{"compound": "BiCuSn", "space_group": "R-3m, #166", "system": "external pressure of 1.5 GPa", "method": "LDA", "remark": "doubtful", "D(E) averaged from about 0.2 eV below to about 0.2 eV above E_F [states/eV per atom]": 0.361}
{"compound": "Mg2Y3", "space_group": "P4/mmm, #123", "system": "external pressure of 6 GPa", "method": "revTPSS", "D(E) averaged from about 0.2 eV below to about 0.2 eV above E_F [states/eV per atom]": 1.211}
{"compound": "Au2InZr3", "space_group": "P4/mmm, #123", "system": "+2% uniaxial deformation along [001]", "method": "r2SCAN", "D(E) averaged from about 0.2 eV below to about 0.2 eV above E_F [states/eV per atom]": 0.856, "applied uniaxial stress (σ > 0 for tension) [GPa]": 1.442}
{"compound": "CuPd2Ta", "space_group": "P4/mmm, #123", "method": "PBEsol", "D(E) averaged from about 0.2 eV below to about 0.2 eV above E_F [states/eV per atom]": 0.575, "⟨v_F⟩ [10⁵ m/s]": 4.674}
{"compound": "CoIrMnV", "space_group": "Pmmm, #47", "method": "LDA", "D(E) averaged from about 0.2 eV below to about 0.2 eV above E_F [states/eV per atom]": 0.946, "⟨v_F⟩ [10⁵ m/s]": 3.647, "spin polarisation of the electronic states near the Fermi level [%]": -5.22, "G_VRH [GPa]": 160.2, "polycrystalline Young's modulus (Hill) [GPa]": 407.1, "largest local magnetic moment (spin contribution) [Bohr magnetons]": 1.300}
{"compound": "A15 AuV3", "system": "+2% strain along [110], no Poisson relaxation", "method": "PBEsol", "D(E) averaged from about 0.2 eV below to about 0.2 eV above E_F [states/eV per atom]": 1.775, "E_strain [meV/atom]": 5.013, "applied uniaxial stress (σ > 0 for tension) [GPa]": 5.693}
{"compound": "MoS6TiW", "space_group": "P3m1, #156", "method": "MS0", "D(E) averaged from about 0.2 eV below to about 0.2 eV above E_F [states/eV per atom]": 0.158}
{"compound": "CV2", "space_group": "P-3m1, #164", "system": "-2.4% uniaxial deformation along [0001]", "method": "HSE06", "D(E) averaged from about 0.2 eV below to about 0.2 eV above E_F [states/eV per atom]": 0.307, "⟨v_F⟩ [10⁵ m/s]": 2.913, "E_strain [meV/atom]": 9.592, "applied uniaxial stress (σ > 0 for tension) [GPa]": -12.49}
{"compound": "Ta2VFe3", "space_group": "R-3m", "system": "spins 120° order", "method": "r2SCAN", "D(E) averaged from about 0.2 eV below to about 0.2 eV above E_F [states/eV per atom]": 0.890, "largest local magnetic moment (spin contribution) [Bohr magnetons]": 1.788}
{"compound": "Ga2Ir", "space_group": "C2/m, #12", "method": "LDA", "D(E) averaged from about 0.2 eV below to about 0.2 eV above E_F [states/eV per atom]": 0.252}
{"compound": "GeLaPtSi", "space_group": "Cmcm, #63", "method": "r2SCAN", "D(E) averaged from about 0.2 eV below to about 0.2 eV above E_F [states/eV per atom]": 0.320}
{"compound": "β-tungsten diphosphide", "system": "shear strain of +6.75% between the [001] and [100] directions", "method": "HSEsol", "D(E) averaged from about 0.2 eV below to about 0.2 eV above E_F [states/eV per atom]": 0.121}